EuMoO4 (I41/a) / r2SCAN+U / incompressibility 76 GPa